{"formula": "Ag2Al2S3Te", "sg": "No. 5", "case": "As atom occupying a S lattice site (site 1 of 2), site fraction 1/12", "xc": "GGA-PBEsol", "ΔE_sub [eV]": 2.00}
{"formula": "Cu2HgSiSe2Te2", "sg": "No. 42", "case": "In atom occupying a Hg lattice site, site fraction 1/4", "xc": "r2SCAN+SOC", "remark": "doubtful: it includes the strain energy of another functional's geometry", "ΔE_sub [eV]": 0.02}
{"formula": "mohite (dicopper tin trisulfide)", "case": "Ni atom occupying a Cu lattice site (site 2 of 2), site fraction 1/12", "xc": "MACE-MPA-0 (machine-learned potential)", "ΔE_sub [eV]": 0.26}
{"formula": "In2NP", "sg": "No. 156", "case": "S atom occupying a P lattice site (site 1 of 2), site fraction 1/8", "xc": "GGA-PBEsol", "ΔE_sub [eV]": -1.00}
{"formula": "Ti4Ru3Cu", "sg": "No. 47", "case": "Ta atom occupying a Ti lattice site (next to 4 Cu and 4 Ru), site fraction 1/16", "xc": "PET-MAD-S 1.6 (machine-learned potential)", "ΔE_sub [eV]": 0.76}
{"formula": "Li2FeSiO4", "sg": "Pmn21", "case": "Sb substituting for Fe, 1 in 4", "xc": "r2SCAN+rVV10", "ΔE_sub [eV]": 3.30}
{"formula": "Al6PAsSb4", "sg": "No. 1", "case": "B atom occupying an Al lattice site (site 6 of 6), site fraction 1/24", "xc": "r2SCAN+rVV10", "ΔE_sub [eV]": 2.43}
{"formula": "wurtz-kesterite Li2CoSnS4", "case": "Na atom occupying a Li lattice site (site 2 of 2), site fraction 1/8", "xc": "N12", "remark": "doubtful: it includes the strain energy of another functional's geometry", "ΔE_sub [eV]": 0.39}
{"formula": "1T'-tantalum ditelluride", "sg": "No. 12", "case": "La atom occupying a Ta lattice site (site 1 of 2), site fraction 1/9", "xc": "MACE-MPA-0 (machine-learned potential)", "remark": "doubtful: it includes the strain energy of another functional's geometry", "ΔE_sub [eV]": -0.74}
{"formula": "Ba2Bi2O7", "sg": "No. 74", "case": "Sb atom occupying a Bi lattice site (site 1 of 2), site fraction 1/8", "xc": "PET-MAD-S 1.6 (machine-learned potential)", "ΔE_sub [eV]": -2.18}
{"formula": "MnCoGa2", "sg": "No. 123", "case": "Ni atom occupying a Co lattice site, site fraction 1/8", "xc": "MACE-MPA-0 (machine-learned potential)", "ΔE_sub [eV]": -0.17}
{"formula": "In2Al5Sb7", "sg": "No. 119", "case": "Cd atom occupying an Al lattice site (site 3 of 3), site fraction 1/10", "xc": "LDA", "remark": "doubtful: it includes the strain energy of another functional's geometry", "ΔE_sub [eV]": 0.71}